DFT results

orthorhombic AlCd4 in Immm, no. 71, keeping the Mg4Al lattice by BEEF-vdW -> mean density of states in a window of roughly ±0.2 eV centred on EF 0.357 states/eV per atom
orthorhombic Ag3Cu3Pt2 in Fmmm, no. 69 by rev-vdW-DF2 -> atomic volume 14.7 Å^3/atom